First-principles data

- orthorhombic LaMoO₃ (space group No. 62): r2SCAN+U maximum altermagnetic splitting ΔE_max 0.16 eV, average altermagnetic (AM) splitting of opposite-spin bands 0.017 eV, E(lowest non-altermagnetic order) − E(lowest altermagnetic order) 11.0 meV per magnetic atom
- MnFeO(PO4) (space group Pnma): r2SCAN maximum altermagnetic splitting ΔE_max 0.03 eV, average altermagnetic (AM) splitting of opposite-spin bands 0.005 eV, E(lowest non-altermagnetic order) − E(lowest altermagnetic order) 4.9 meV per magnetic atom
- orthorhombic YFeO₃ (space group No. 62): r2SCAN maximum altermagnetic splitting ΔE_max 0.08 eV, average altermagnetic (AM) splitting of opposite-spin bands 0.017 eV, E(lowest non-altermagnetic order) − E(lowest altermagnetic order) 35.8 meV per magnetic atom
- cubic CaGd₂O₄ (space group No. 227): r2SCAN maximum altermagnetic splitting ΔE_max 0.30 eV, average altermagnetic (AM) splitting of opposite-spin bands 0.043 eV, E(lowest non-altermagnetic order) − E(lowest altermagnetic order) 0.0 meV per magnetic atom
- NiThO3 (space group Pnma): r2SCAN+U maximum altermagnetic splitting ΔE_max 0.16 eV, average altermagnetic (AM) splitting of opposite-spin bands 0.023 eV, E(lowest non-altermagnetic order) − E(lowest altermagnetic order) 9.4 meV per magnetic atom
- pyrochlore Gd₂Zr₂O₇: r2SCAN maximum altermagnetic splitting ΔE_max 0.16 eV, average altermagnetic (AM) splitting of opposite-spin bands 0.024 eV, E(lowest non-altermagnetic order) − E(lowest altermagnetic order) -0.1 meV per magnetic atom
- orthorhombic Ba₂CeMnO₅ (space group No. 62): r2SCAN+U maximum altermagnetic splitting ΔE_max 0.01 eV, average altermagnetic (AM) splitting of opposite-spin bands 0.003 eV, E(lowest non-altermagnetic order) − E(lowest altermagnetic order) 1.0 meV per magnetic atom